Simulation summary

| crystal | space group | system | theory | result |
|---|---|---|---|---|
| SnFeF₄ | No. 2 | 119Sn Mössbauer spectrum | r2SCAN | tin isomer shift referenced to SnO₂ or CaSnO₃ 3.86 mm/s; nuclear quadrupole splitting of Sn 1.59 mm/s; principal component of the electric field gradient at the tin site -18.9 ×10²¹ V/m²; tin electric field gradient (EFG) asymmetry parameter 0.30 |
| Cu2Mg2(PO4)2(OH)2·5H2O | C2/c | - | r2SCAN+rVV10 | bulk modulus B 74 GPa |